{"compound": "trigonal AlLuTeO6", "space_group": "P312, no. 149", "system": "temperature: 300", "method": "r2SCAN meta-GGA", "lattice thermal conductivity in its best direction at 300 K by the Boltzmann equation in r2SCAN [W/(m K)]": 13.67, "mean lattice thermal conductivity with one isotope of each element at 300 K by the Boltzmann equation in r2SCAN [W/(m K)]": 13.08, "share of the heat-carrying phonons' scattering that is by four-phonon collisions at 300 K by the Boltzmann equation in r2SCAN [%]": 3.0, "free path beyond which half of the heat is carried at 300 K by the Boltzmann equation in r2SCAN [nm]": 62.5, "lattice thermal conductivity along a at 300 K by the Boltzmann equation in r2SCAN [W/(m K)]": 13.67, "lattice thermal conductivity along b at 300 K by the Boltzmann equation in r2SCAN [W/(m K)]": 13.67}
{"compound": "orthorhombic MnZn2RbCsTe4", "space_group": "Ima2, no. 46", "method": "r²SCAN+rVV10", "formation energy [eV per atom]": -0.9}